Simulation summary

According to r2SCANh, Bi16Zr7TiO40 [Cm] has a magnetic moment per atom of 0.0 μ_B/atom.
At the r2SCAN+U level, Ca8PbZnFe6Si16O48 [C2] (remark: the magnetic order is undecided) shows a magnetic moment per atom of 0.1 μ_B/atom.
According to r2SCAN, Sc2BiSe [R-3m] has a bulk modulus K of 73 GPa.
According to r2SCAN, Y7Pd8PtBi8 [R3m] has a volume of 25 Å³ per atom.
At the r2SCANh level, Zn16TiSi7O32 [I-4] shows a magnetic moment per atom of 0.0 μ_B/atom.
At the r2SCAN+rVV10 level, Ba2InSe4 [P2_1/c] shows a bulk modulus K of 34 GPa.
At the r2SCAN level, Cu3NbTe2S2 [Cmm2] shows a density of 5.33 g/cm^3, a ΔE vs. competing phases of 15 meV/atom and an energy of cohesion of 4.11 eV atom⁻¹.
At the r2SCAN+rVV10 level, the ZnGa2GeN4 (112) surface [I-42m] (remark: may be polar) shows a specific surface energy of 2.8 J/m2.
According to r2SCAN, Nb3Mo [Fm-3m] has a volume of 17 Å³ per atom.
According to r2SCAN, HfPt3 [Pmmn] has a modulus of rigidity (G) of 91 GPa and a Young's modulus (Y) of 242 GPa.
According to r2SCAN+D4, vanadium(V) oxide [Pnma] has a modulus of rigidity (G) of 34 GPa and a Young's modulus (Y) of 83 GPa.
At the HSE06 level, MgZrN2 [R-3m] shows a calculated minimum vertical gap between the valence and conduction bands of 3.18 eV.